First-principles data

[r2SCAN on r2SCAN+rVV10 geometries] bare W(110), C atom (bonded to 3 H and N; one of 6 alike) of intact adsorbed HfCp(NMe2)3, coverage 0.88 per nm² (remark: partly dissociated, with a bond stretched by over 18%; the hole is probably overscreened in this small cell; a charge-transfer final state, so the main line may lie higher): adsorbate Bader electron gain in the core-hole state (overstates charge transfer) = 0.71